DFT results

formula & theory & remark & thermochemical threshold energy at 0 K [eV] \\
\hline
gas-phase DI process e⁻ + P(SiH$_3$)$_2$ → P(SiH$_3$)⁺ + SiH$_3$ + 2e⁻ accompanied by isomerization of the fragment ion & B2GP-PLYP-D3(BJ)//ωB97X-D3(BJ) & not checked against measurements & 10.86 \\
gas-phase dissociative ionization e⁻ + TaCpCl4 → TaCl4 + Cp⁺ + 2 e⁻ & r2SCAN-D4//ωB97X-D3(BJ) & not checked against measurements & 10.93 \\
gas-phase dissociative electron attachment e⁻ + VCl3(NHMe) → VCl2(NHMe) + Cl⁻ & PBE0-D3(BJ)//ωB97X-D3(BJ) & not checked against measurements & -0.11 \\
the gas-phase ion-pair formation e⁻ + SiH(OEt)2 → SiH(OEt)⁻ + OEt⁺ (rearranged) + e⁻ & r2SCAN-D4//ωB97X-D3(BJ) & not checked against measurements & 9.24 \\
the gas-phase dissociative electron attachment e⁻ + Si(NEtMe)(OMe)2 → Si(NEtMe)(OMe) + OCH3⁻ & ωB97M-V//ωB97X-D3(BJ) & not checked against measurements & 1.12 \\
gas-phase dissociative ionization e⁻ + FeCpMe(CO) → FeMe(CO) + Cp⁺ + 2 e⁻ & B2GP-PLYP-D3(BJ)//ωB97X-D3(BJ) & not checked against measurements; spin-contaminated & 11.14 \\
the gas-phase dissociative ionization e⁻ + AlI2 → AlI + I⁺ + 2 e⁻ & CCSD(T)//ωB97X-D3(BJ) & not checked against measurements & 11.84 \\
gas-phase ion-pair dissociation e⁻ + RhOBr → RhO⁺ + Br⁻ + e⁻ & PBE0-D3(BJ)//ωB97X-D3(BJ) & not checked against measurements & 8.29 \\